{"compound": "K2Ca2AsP", "space_group": "P4mm", "method": "MS0", "remark": "doubtful: it includes the strain energy of another functional's geometry", "energy of mixing from KCaAs and KCaP in the P4/nmm structure [meV/atom]": 1.820}
{"compound": "Pd3CuGa2", "space_group": "Ibam", "system": "(010) surface, 13.1 Å film", "method": "HSE12s", "remark": "doubtful", "work function [eV]": 4.68}